Calculated properties

Ba2CaCdTi2Se8 (Pm, monoclinic) was studied in DFT (LDA) (remark: doubtful: it includes the strain energy of another functional's geometry), where its E_form equals -1.4 eV atom⁻¹.

Within DFT-r2SCAN, AgCu5 (P4/mmm) is found to have an E_form of 0.1 eV atom⁻¹.

Within DFT-r2SCAN, Ba2AuO2Br (R-3m, rhombohedral) is found to have an E_form of -2.2 eV atom⁻¹.

Within r2SCAN+SOC, Nb2Se (niobium selenide) (C2/m, monoclinic) (remark: doubtful: it includes the strain energy of another functional's geometry) is found to have an E_form of -0.6 eV atom⁻¹.

Within PET-OMAD-S (machine-learned potential), ZrTi5 intermetallic (P-62m, hexagonal) is found to have an E_form of 0.0 eV atom⁻¹.

PdNiCu intermetallic (I4mm, tetragonal) was studied in DFT-HSE06 (remark: doubtful: it includes the strain energy of another functional's geometry), where its E_form equals -0.1 eV atom⁻¹.

Within PET-OMat-S (machine-learned potential), Au8AgZn6 intermetallic (R-3, rhombohedral) is found to have an E_form of -0.2 eV atom⁻¹.

Ca2Bi2O7 (calcium bismuth oxide) (Imma, orthorhombic) was studied in DFT-HSE06, where its E_form equals -1.7 eV atom⁻¹.